First-principles data

r2SCAN+rVV10 gives 1T-zirconium disulphide a magnetic moment of 0.00 μB/atom.
r2SCAN predicts that intermetallic ScTiGa₄ (I4̄m2) has a magnetic moment of 0.00 μB/atom.
r2SCAN gives NaLaTi₂O₆ (sodium lanthanum titanate) (Pmc2₁) a magnetic moment of 0.00 μB/atom.
PBEsol gives Li₄Mn₃Si₂ (lithium manganese silicide) (Pm) (remark: the magnetic order is undecided) a magnetic moment of 0.00 μB/atom.
r2SCAN+rVV10 gives Ni₃Sb₂Se (Cmcm) a magnetic moment of 0.00 μB/atom.
r2SCAN+U predicts that SrV₁₁As₈O₃₅ (P4) (remark: the magnetic order is undecided) has a magnetic moment of 0.02 μB/atom.
r2SCAN gives CsPt₅InTe₂ (cesium platinum indium telluride) (P4/mmm) a magnetic moment of 0.00 μB/atom.
r2SCAN gives L10 NiPd a magnetic moment of 0.60 μB/atom.
r2SCAN predicts that Na₃Y₄AgSe₆S₂ (P3m1) has a magnetic moment of 0.00 μB/atom.
r2SCAN+rVV10 predicts that Cs2TlAgCl6 (Fm-3m) has a magnetic moment of 0.00 μB/atom.
r2SCAN predicts that Na₇EuBe₈SiO₄(AsO₄)₇ (C2) (remark: the magnetic order is undecided) has a magnetic moment of 0.12 μB/atom.
r2SCAN gives Ca₃SnO (calcium tin oxide) (P6₃/mmc) a magnetic moment of 0.00 μB/atom.
r2SCAN predicts that intermetallic ScHfRu₂ (Fm3̄m) has a magnetic moment of 0.00 μB/atom.
r2SCAN predicts that Ba₃CaBe₄(CN₂)₂N₄ (P4/nbm) has a magnetic moment of 0.00 μB/atom.
r2SCAN gives HfTa₂Nb₂W₁₂Os₂ (R3̄m) a magnetic moment of 0.00 μB/atom.
r2SCAN+rVV10 predicts that ZnSe (zinc monoselenide) (P3) has a magnetic moment of 0.00 μB/atom.
r2SCAN predicts that Lu₄Ir₂N (lutetium iridium nitride) (Fd3̄m) has a magnetic moment of 0.00 μB/atom.
HSE06+D3 predicts that In₁₁Si₁₂AsSe₃₆ (P321) has a magnetic moment of 0.00 μB/atom.
r2SCAN predicts that Rb₂PdS (rubidium palladium sulfide) (Cmcm) has a magnetic moment of 0.00 μB/atom.
r2SCAN predicts that Sc₂VC₂ (scandium vanadium carbide) (P3̄m1) has a magnetic moment of 0.00 μB/atom.
r2SCAN predicts that intermetallic Li₂RhZn (F4̄3m) has a magnetic moment of 0.00 μB/atom.
r2SCAN gives YbRh₃Ge₂ (ytterbium rhodium germanide) (Imma) a magnetic moment of 0.00 μB/atom.
r2SCAN gives intermetallic TiPt₂Zn (I4/mmm) a magnetic moment of 0.00 μB/atom.
r2SCAN+rVV10 gives ScTiAsP (P4/nmm) a magnetic moment of 0.00 μB/atom.